Si3H8* + Cl* → SiH3SiH2SiH2* + HCl* on Si-terminated tetragonal WSi2(112) at a precoverage of 8.0 Cl/nm², 1.24 nm² cell; r2SCAN+rVV10//rev-vdW-DF2 (remark: the same calculation in rev-vdW-DF2 missed its lab check on clean surfaces' barriers; the layer has a lower arrangement that the search missed; the barrier may be too high, as the path starts above the reactants' lowest state; the surface itself rearranges; the layer rearranges into a higher form than its reference, and a lower one may exist; may include a further rebuilding of the surface); ΔEa,app (covered − clean), with gas-phase reference states: 1.57 eV
SiH2Cl2(ads) → SiHCl2(ads) + H(ads) over Cp-precovered (1.9 per nm²) Co/Si-terminated CoSi(100), 1.56 nm² cell; optB88-vdW//rev-vdW-DF2 (remark: the same calculation in rev-vdW-DF2 missed its lab check on clean surfaces' barriers; the clean surface's value is doubtful; the clean surface's cell may differ in width); ΔEa,app (covered − clean), with gas-phase reference states: -0.28 eV
reaction Ru(chd)(CO)3* → Ru(chd)(CO)2* + CO* on Al-terminated RuAl(100) precovered with 14.9 Al per nm², 1.61 nm² cell, chd: 1,3-cyclohexadiene; optB88-vdW//rev-vdW-DF2 (remark: the same calculation in rev-vdW-DF2 missed its lab check on clean surfaces' barriers; the saddle has no imaginary mode on a rigid slab; the layer is metastable; it binds differently on the clean surface); ΔEa,app (covered − clean), with gas-phase reference states: -0.02 eV
formation of CH3O* and H* from CH3OH* on the Rh(211) slab with Cp preadsorbed at a surface density of 1.7 nm⁻², 1.78 nm² cell; r2SCAN+rVV10//rev-vdW-DF2 (remark: the same calculation in rev-vdW-DF2 missed its lab check on clean surfaces' barriers; the search may have missed a lower arrangement of the layer; the slab's lower magnetic state isn't used; the clean surface's cell may differ in width); ΔEa,app (covered − clean), with gas-phase reference states: 0.15 eV